HSE06 predicts that Pt_Hf in HfZrO4 (hafnium zirconium oxide) [Pc] (polar orthorhombic phase, Hf and Zr in alternate (001) planes, charge -1, spin 1/2, about C1 symmetry, nucleus: O with 1 Hf at 2.03 Å and 2 Zr at 2.03 to 2.13 Å, 2.81 Å from the atom with the most spin) has a principal ¹⁷O hyperfine value (smallest in size) of -12.1 MHz, a principal ¹⁷O hyperfine value (middle in size) of -12.1 MHz, a principal ¹⁷O hyperfine value (largest in size) of -20.5 MHz and a core-polarization part of the isotropic ¹⁷O hyperfine coupling of 1.87 MHz.
HSE06 gives a nearest-neighbor Sc_Hf–H_i pair in monoclinic HfO2 [P21/c] (charge +1, spin 1/2, about C1 symmetry, nucleus: O with 2 Hf at 2.15 to 2.19 Å and 1 Sc at 2.27 Å, with the most spin) a principal ¹⁷O hyperfine value (smallest in size) of 74.2 MHz, a principal ¹⁷O hyperfine value (middle in size) of 74.7 MHz, a principal ¹⁷O hyperfine value (largest in size) of -285 MHz and a core-polarization part of the isotropic ¹⁷O hyperfine coupling of 102 MHz.
HSE06 gives a nearest-neighbor Cl_O–Zn_Al pair in α-Al2O3 (charge +1, spin 1/2, about C1 symmetry, nucleus: O with 3 Al at 1.82 to 1.92 Å, 2.68 Å from the atom with the most spin) a principal ¹⁷O hyperfine value (smallest in size) of 0.57 MHz, a principal ¹⁷O hyperfine value (middle in size) of 0.64 MHz, a principal ¹⁷O hyperfine value (largest in size) of -13.2 MHz and a core-polarization part of the isotropic ¹⁷O hyperfine coupling of 3.54 MHz.
HSE06 predicts that a nearest-neighbor Ga_Zr–V_O pair in m-ZrO2 (charge +2, spin 1/2, on the O site with 3 Zr at a mean 2.09 Å, about C1 symmetry, nucleus: O with 3 Zr at 2.02 to 2.26 Å, 2.54 Å from the atom with the most spin) has a principal ¹⁷O hyperfine value (smallest in size) of -5.02 MHz, a principal ¹⁷O hyperfine value (middle in size) of -5.59 MHz, a principal ¹⁷O hyperfine value (largest in size) of -44.8 MHz and a core-polarization part of the isotropic ¹⁷O hyperfine coupling of 11.1 MHz.